Task: estimate the r2SCAN result for a freestanding sheet of silver tetrachloroaurate.
Answer: electron affinity 5.90 eV

Task: estimate the r2SCAN result for K incorporated on the La sublattice (next to 1 Bi, 3 Sb and 2 Te) in triclinic La6BiSb3Te2 (P-1, No. 2) (1 in 18).
Answer: ΔE_sub 1.52 eV